First-principles data

AsNb6P5 (space group Imm2), ε = +2.4% along [010], all other strain components zero by DFT-PBEsol → mean distance to the nearest neighbour 2.535 Å, shortest distance from Nb to its first shell of neighbours 2.503 Å, longest distance from Nb to its first shell of neighbours 2.607 Å
SnSiGe2 (space group P3m1), +2% biaxial strain in the (0001) plane, other dimensions held by DFT-PBE → mean distance to the nearest neighbour 2.560 Å, shortest distance from Si to its first shell of neighbours 2.559 Å, longest distance from Si to its first shell of neighbours 2.651 Å
MgO4V2 (space group Imma), [100], [001] shear strain component = +1.5% by DFT-PBE → mean distance to the nearest neighbour 1.940 Å, shortest distance from V to its first shell of neighbours 1.879 Å, longest distance from V to its first shell of neighbours 2.060 Å
SrPbZrTiO6 (space group P4mm), on the lattice of BaPbZrTiO6 by DFT-PBEsol → mean distance to the nearest neighbour 2.090 Å, mean distance from the Sr site to its 12 nearest neighbours 2.839 Å
Ba2SnPbO6 (space group Cmmm), on the lattice of Ba2SnTiO6 by DFT (r2SCAN) → mean distance to the nearest neighbour 2.188 Å, mean distance from the Pb site to its 4 nearest neighbours 2.054 Å
ordered Hf0.5Zr0.5TaS4 (space group P2/m), ε = -3% along [010], all other strain components zero by PBE+D3(BJ) → mean distance to the nearest neighbour 2.473 Å, shortest distance from S to its first shell of neighbours 2.462 Å, longest distance from S to its first shell of neighbours 2.548 Å
MgBi2SnO6 (space group Cm), on the lattice of MnBi2SnO6 by DFT-PBE → mean distance to the nearest neighbour 2.058 Å, mean distance from the Mg site to its 5 nearest neighbours 2.095 Å
zirconium nitride (space group Fm-3m), cell parameters taken from InN by DFT-PBE → mean distance to the nearest neighbour 2.354 Å, mean distance from the Zr site to its 6 nearest neighbours 2.354 Å